Computed values

HSE06 predicts that LiPdIn2 (Fm-3m) (remark: not checked against measurements) has a ρλ at constant λ of 12.3 ×10⁻¹⁶ Ω m².
r2SCAN+rVV10 predicts that tricarbonyl(1,3-cyclohexadiene)ruthenium adsorbed on bare β-Mo2N(001) (coverage 0.69 per nm², intact) (remark: the surface is metastable, as it has a lower form; at best metastable, as a reacted form is lower in r2SCAN+rVV10) has a shortest bond from adsorbate C to surface Mo of 2.16 Å, a shortest bond from adsorbate O to surface Mo of 2.13 Å, a largest-magnitude change in C-O bond length on adsorption (signed) of 0.187 Å, a largest-magnitude change in Ru-C bond length on adsorption (signed) of 0.100 Å and a largest C-C bond length change upon adsorption of -0.026 Å.
HSE06 gives the point defect N_{O} in monoclinic gallium oxide (on the O site with 3 Ga neighbours at a mean 1.91 Å, net spin 1 μB at charge +4 and 0 μB at charge +3) (remark: it has rearranged away from the named sites; the same atoms are lower as another defect; one charge is never the lowest (negative U); the spin is unsure) an offset ΔQ of the potential energy curve minima for charge states +4 and +3 of 3.29 amu^½ Å and a peak atomic displacement for the +4/+3 charge-state pair of 0.32 Å.
transition-state theory on ωB97M-V//PBE0-D3(BJ) predicts that the gas-phase reaction In(NEtMe)3 + H2O → In(NEtMe)2(OH) + HNEtMe (remark: not checked against measurements; the saddle lies below the separated products; the reactants first form a complex; the barrier from the reactants' complex may be much higher; at the collision or kT/h limit) has a log10 of the effective first-order rate constant in s⁻¹ for 100 Pa of coreactant at 200 °C of 7.0.
ωB97M-V/C-PCM//B3LYP-D4 predicts that the aqueous cleavage of the Si-Si bond of SiH3-SiH3 (a cluster model of silicon) by water (helped by F⁻) (3 further explicit waters, etchant at 1 mol/L, direct path with no adduct) (remark: this method missed its lab check; no saddle was found, so a constrained structure stands in for it) has a G(TS1) − G(separated reactants) for Si–O formation, Si–Si cleavage and H transfer at 25 °C of 98.1 kJ mol⁻¹.
LAK + Landauer transport predicts that Si at a symmetric tilt GB (Σ11, GB plane (332), rotation axis [1-10]) in Mo (bcc) (substituting for Mo, 1.07 solute atoms per nm²) (remark: the same calculation in r2SCAN missed its lab check on pure metals' clean boundaries; may not be converged) has a solute-induced increase in specific grain boundary resistance of -0.072 fΩ m², an area-normalized resistance of 0.885 fΩ m², an average electron reflection coefficient of 50.6 % and a Landauer G/A of 0.5718 ×10¹⁵ S/m².
LAK on r2SCAN geometries gives an In atom (bonded to 5 O; 3.89 Å from the defect) at an O vacancy (charge +2; the missing O was bonded to 1 In, 1 Ga and 2 Zn; nearest metals Zn at 1.9 Å, Ga at 2.0 Å, In at 2.0 Å, Zn at 2.7 Å and Zn at 3.7 Å) in a-InGaZnO (In:Ga:Zn = 2:1:1) (remark: such values missed their lab check, which had only other elements; a learned potential made the glass; includes a lasting rearrangement of the glass) a nuclear quadrupole interaction constant C_Q(¹¹⁵In) of -266 MHz.
transition-state theory on PBE0-D3(BJ) on r2SCAN+rVV10 geometries predicts that one NH3 molecule in hydrogenated amorphous silicon carbonitride (SiCN:H) with 21% H (modelled as Si46N32C26H28) (remark: not checked against measurements; the glass is a bond-switching model; for the intact gas, which may also react with the glass; uncertain by an order of magnitude or more; a real film may be far more permeable; in some cells one of the path's saddles is unconfirmed, so the barrier may be too low, or a lower path may be missing, or counted from a lower form of the glass) has a log10 permeability in mol/(m s Pa) at 200 °C (dilute-gas limit, median of 5 cells) of -35.5 and a log10 permeability in mol/(m s Pa) at 400 °C (dilute-gas limit, median of 5 cells) of -29.7.
r2SCAN+rVV10 predicts that Ti(NMe2)4 adsorbed on β-Si3N4(0001) with 6.0 OH and 6.0 NH per nm² (coverage 0.67 per nm², intact) (remark: the surface is metastable, as it has a lower form; at best metastable, as a reacted form is lower in r2SCAN+rVV10) has an adsorbate net charge from Bader analysis of 0.14 e and a vacuum level shift ΔE_vac due to adsorption of -1.25 eV.
HSE06 gives a C vacancy near the interface of SiO2 on 4H-SiC(11-20) (2.2 Å into the 4H-SiC from interface 2, at a site bonded to 4 Si) (remark: one site in one model) a net spin moment, q = -2 of 0.00 μ_B and a R_min(Si-Si) across the vacancy (charge -2) of 2.44 Å.
r2SCAN+rVV10 gives one Sn atom on free-standing monolayer 1T-TiS2 with two S vacancies, one in each face and as close as they can be (where it lands) a QTAIM charge of Sn of 1.09 e, a Hirshfeld atomic spin moment, Sn of 0.01 μ_B, a total spin moment M_tot of 1.88 μ_B, a d_min(Sn–S) of 2.55 Å and a d_min(Sn–Ti) of 3.15 Å.
rev-vdW-DF2 predicts that substitutional Ru at the Co site 4.3 Å below the Co/Si-terminated CoSi(100) surface has a signed vertical distance of Ru above the clean slab's top atoms of -4.30 Å, a Δr(Ru) relative to the lattice site of 0.05 Å, a distance from the ruthenium atom to its nearest silicon neighbor of 2.37 Å, a distance from the ruthenium atom to its nearest cobalt neighbor of 2.73 Å, a Bader net atomic charge Q(Ru) of -1.05 e and a maximum host-atom displacement of 0.10 Å.